Calculated properties

Compound; Symmetry; System; Method; Result
intermetallic Zr2Ga3; Cmcm; -; hybrid DFT (HSE06); bulk modulus K 118 GPa
SbCl5; P63/mmc; at 0.5 GPa; rev-vdW-DF2; CBM effective mass 0.36 m_0